Simulation summary

As measured, bulk BaSe (NaCl type, Fm-3m) has a band gap of 3.42 eV (single crystal, 2 K, indirect, X conduction band to Γ valence band). With HSE06@PBE, we obtain for a rock-salt BaSe(1 1 0) slab (space group Fm$\bar{3}$m) (14.1 Å film) a calculated band gap of 2.56 eV. Calculations on a free-standing 2D crystal of ordered SiAs$_{0.5}$P$_{0.5}$ with HSEsol (remark: doubtful) yield an ionization potential of 6.02 eV. With PBE+D3(BJ), we obtain for Fe substituting for Mo (site 2 of 2) in WMo2ReS8 (space group Pmm2) (substituted fraction x = 1/4) a substitution energy of 2.74 eV. With DFT (PBEsol), we obtain for a TaIrSi$_{2}$(1 0 0) slab (space group Pmn2$_{1}$) (6.2 Å film) a work function of 4.69 eV. Calculations on a Cd$_{Au}$ center (2-fold site) in Au$_{2}$PbP$_{2}$ (space group Cmcm) (1 in 12) with rSCAN yield a density of states within about 0.4 eV of the Fermi level of 0.310 states/eV per atom. With MACE-MPA-0 (machine-learned potential), we obtain for the (001) surface of rock-salt ScSb (space group Fm-3m) (17.6 Å film) a surface energy of 0.53 J/m2. With DFT (LDA), we obtain for Ga$_{5}$AlAs$_{5}$Sb (space group P3m1) (remark: doubtful: it includes the strain energy of another functional's geometry) a formation energy of -0.27 eV/atom. Calculations on an InGa$_{2}$P$_{2}$Sb(1 0 0) slab (space group I$\bar{4}$m2) (8.2 Å film) with DFT (r2SCAN) yield an electron affinity of 3.98 eV. Calculations on ZrSnS$_{4}$ (space group P2/m) with PET-OMat-S+D3(BJ) (machine-learned potential) yield a shear modulus (Hill average) of 22.76 GPa, a Young's modulus (Hill average) of 57.35 GPa and a Poisson's ratio (Hill average) of 0.260. With PBE+D3(BJ), we obtain for Nb2Mo2Se5Te3 (space group Pm) a density of states within about 0.4 eV of the Fermi level of 0.436 states/eV per atom. With DFT (PBEsol), we obtain for a w-BN(11$\bar{2}$0) slab (space group P6$_{3}$mc) (5.1 Å film) (remark: doubtful: it includes the strain energy of another functional's geometry) a surface energy of 2.44 J/m2. Calculations on a V$_{Pb}^{×}$ center in Y$_{2}$Pd$_{2}$Pb (space group P4/mbm) (30-atom cell) with DFT (PBEsol) yield a density of states within about 0.4 eV of the Fermi level of 0.578 states/eV per atom. With DFT (PBEsol), we obtain for a V$_{O}^{×}$ center (site 6 of 10) in Ta$_{3}$SbO$_{10}$ (space group Pm) (28-atom cell, from the pure elements) a formation energy of 3.92 eV. With r2SCAN+rVV10, we obtain for NbSi$_{3}$C$_{4}$ (space group R3m) (remark: doubtful: it includes the strain energy of another functional's geometry) a formation energy of -0.14 eV/atom. With DFT (PBE), we obtain for TiCoNiAl (space group P4mm) a lowest optical phonon at the zone centre (negative if imaginary) of 165.2 cm⁻¹. Calculations on KYO$_{2}$ (space group R$\bar{3}$m) with DFT (PBE) yield a calculated band gap of 4.07 eV.